Within r²SCAN, trigonal Rb<sub>2</sub>LiRhH<sub>6</sub> in P-3m1 is found to have an electron effective mass for density of states calculations of 2.5 m0, an effective conduction band density of states (300 K) of 1e+20 cm^-3, an energy separation between the two lowest conduction bands of 0.37 eV, an effective mass of holes of 48 m0, a hole DOS mass m<sub>dh</sub> of 41 m0 and a valence-band effective DOS at 300 K of 6.6e+21 cm^-3.